DFT results

compound & system & method & remark & onset of the O K-edge absorption (where the cross-section reaches 0.25 Mb) [eV] & centroid of the O K-edge absorption (over 528 to 548 eV) [eV] & peak energy of the O K-edge absorption (1st of 2 peaks) [eV] & peak energy of the O K-edge absorption (2nd of 2 peaks) [eV] \\
\hline
a-InGaZnO$_4$ (cooling rate 3 K/ps) & O atom (neighbours Ga at 1.93 Å (which has 5 O), Ga at 1.99 Å (5 O), In at 2.26 Å (6 O), In at 2.27 Å (6 O); 1.67 Å from the defect) at an O vacancy (charge +2; the missing O was bonded to 3 Ga; nearest metals Ga at 1.6 Å, Ga at 2.1 Å, Ga at 2.7 Å, Ga at 2.7 Å and In at 3.2 Å), convolved with a 1 eV broadening function, energies calibrated on the observed peak of ZnO & r2SCAN with a full core hole & such values missed their lab check; a learned potential made the glass; includes a lasting rearrangement of the glass & 532.16 & 538.88 & 533.8 & 540.8 \\